At the r²SCAN+rVV10 level, the reaction Si-H + H2 → Si-H + H2 of one molecule with one Si-H bond in silicon (amorphous, hydrogenated, 10 at.% H, cell formula H12Si108) (at one 1.5 Å bond picked for a low transition state, with the attacked Si bonded to 1 H and 3 Si, and the leaving H to 1 Si, at the transition state) (remark: a learned potential made the glass; other bonds change too; the highest of 2 saddles; a higher saddle may lie on the way) shows a net charge on the attacked Si by Bader partitioning of -0.21 e, a Bader effective charge of the departing H atom of -0.29 e, a q_Bader(attacking H of the molecule) of -0.61 e and a partial charge (Bader) on the transferred H of 0.13 e.

According to r²SCAN+rVV10, the reaction Si-F + H2O → Si-OH + HF of one molecule with one Si-F bond in Si36F8O68 model of FSG (SiOF) containing 7 atom % F (at one 1.59 Å bond picked for a low transition state, with the attacked Si bonded to 1 F and 3 O, and the leaving F to 1 Si, with the molecule beside it, before it reacts) (remark: the glass is a bond-switching model) has a net charge on the attacked Si by Bader partitioning of 3.28 e, a Bader effective charge of the departing F atom of -0.85 e, a q_Bader(O of the molecule) of -1.24 e and a partial charge (Bader) on the transferred H of 0.63 e.